cubic Ca6Sn2ON (Fm-3m) / PBEsol + SOC / plasma energy 2.6 eV / root mean square Fermi speed 0.34 ×10⁶ m/s / coupling weighted logarithmic mean phonon energy 17 meV / coupling weighted root mean square phonon energy 23 meV / lambda times mean square phonon energy 110 meV² / phonon energy below which half of lambda lies 17 meV
tetragonal MgRh4Zn2Si (P4/mmm) / DFT-r2SCAN / plasma energy 5.7 eV / root mean square Fermi speed 0.78 ×10⁶ m/s / states of both spins at Fermi level 0.28 per eV per atom / electron phonon coupling lambda 0.13 / transport electron phonon coupling 0.14 / phonon energy below which half of the transport coupling lies 18 meV
TiP-type hafnium phosphide / PBEsol + SOC / plasma energy (a) 3.2 eV / plasma energy (c) 2.3 eV
Rh7Zn5B3 (Pmma) / DFT-PBEsol / plasma energy (a) 3.4 eV / plasma energy (b) 5.2 eV / plasma energy (c) 2.2 eV
orthorhombic DyZn2 (Imma) / DFT-r2SCAN / plasma energy 4.3 eV / root mean square Fermi speed 0.50 ×10⁶ m/s / states of both spins at Fermi level 0.53 per eV per atom / electron phonon coupling lambda 0.49 / transport electron phonon coupling 0.52 / phonon energy below which half of the transport coupling lies 11 meV
tetragonal CaMg2Au4 (I4/mmm) / PBEsol + SOC / plasma energy 5.1 eV / root mean square Fermi speed 0.78 ×10⁶ m/s / coupling weighted logarithmic mean phonon energy 9.8 meV / coupling weighted root mean square phonon energy 15 meV / lambda times mean square phonon energy 52 meV² / phonon energy below which half of lambda lies 8.3 meV
rhombohedral Ti2AlN (R3m) / DFT-r2SCAN / plasma energy (a) 4.3 eV / plasma energy (c) 2.9 eV
cubic Ca3Ir4Si4 (I-43m) / PBEsol + SOC / plasma energy 2.0 eV / root mean square Fermi speed 0.20 ×10⁶ m/s / coupling weighted logarithmic mean phonon energy 18 meV / coupling weighted root mean square phonon energy 26 meV / lambda times mean square phonon energy 380 meV² / phonon energy below which half of lambda lies 18 meV